crystal & symmetry & case & method & remark & result \\
\hline
B-Ta$_2$O$_5$ & - & Ce$_{Ta}$ defect & r2SCAN with HSE06 band edges & not checked against measurements & highest stable charge 1 e; lowest stable charge -2 e \\
2H-MoS$_2$ & - & Zn$_{i}$ defect & DD-RSH-CAM & a further charge may be stable; a lower state may be missing; this method missed its lab check & highest stable charge 2 e; lowest stable charge 0.00 e \\
tetragonal BaTiO$_3$ & - & Ni$_{Ba}$ defect & DD-RSH-CAM & the perfect host is probably unstable at 0 K; this method missed its lab check & highest stable charge 1 e; lowest stable charge -2 e \\
aluminum arsenide (AlAs) & - & Ru$_{i}$ defect & DD-RSH-CAM & a lower state may be missing; this method missed its lab check & highest stable charge 2 e; lowest stable charge 0.00 e \\
α-Si3N4 & P31c & Ce on Si's site, on the 6c site with 4 N neighbours at a mean 1.74 Å & DD-RSH-CAM & a further charge may be stable; the carriers may be the host's own; a charge may not be stable; not checked against measurements & highest stable charge 2 e \\
ordered Hf$_{0.5}$Zr$_{0.5}$O$_2$ & Cmmm, #65 & B$_{Zr}$ defect & r2SCAN with HSE06 band edges & this method missed its lab check & highest stable charge 3 e; lowest stable charge -1 e \\
zinc-blende AlP & F-43m & F on P's site & HSE & a further charge may be stable & highest stable charge 2 e; lowest stable charge 0.00 e \\
baddeleyite-type HfO$_2$ & - & Cu$_{Hf}$ defect & DD-RSH-CAM & the carriers may be the host's own; a charge may not be stable; a further charge may be stable; this method missed its lab check & highest stable charge 3 e \\
beta-Ga$_2$O$_3$ & - & Fe$_{Ga}$ defect, at the 4i position with 6 O nearest neighbours at 2.00 Å on average & HSE & a charge may not be stable; a further charge may be stable; the carriers may be the host's own; this method missed its lab check & highest stable charge 2 e \\
alpha-Sb$_2$Te$_3$ & - & B$_{i}$ defect & HSE & a charge may not be stable; a lower state may be missing; this method missed its lab check & highest stable charge 3 e \\
2H-MoSe$_2$ & P6$_3$/mmc, #194 & C$_{Se}$ defect & r2SCAN+rVV10 with HSE06 band edges & a further charge may be stable & highest stable charge 0.00 e; lowest stable charge -1 e \\
4H-SiC & P63mc & interstitial O & HSE & a further charge may be stable; a lower state may be missing; this method missed its lab check & highest stable charge 0.00 e; lowest stable charge -2 e \\
α-AlF$_3$ & - & As$_{F}$ defect & r2SCAN with HSE06 band edges & a further charge may be stable & highest stable charge 4 e; lowest stable charge -2 e \\
indium phosphide (InP) & - & Si$_{In}$ defect & r2SCAN+rVV10 with HSE06 band edges & this method missed its lab check & highest stable charge 1 e; lowest stable charge 0.00 e \\
freestanding monolayer 2H-MoTe$_2$ with SH at the Te site & - & - & HSE & - & highest stable charge 1 e; lowest stable charge -1 e \\
cubic BAs & F$\bar{4}$3m, #216 & Cl$_{As}$ defect & r2SCAN with HSE06 band edges & - & highest stable charge 2 e \\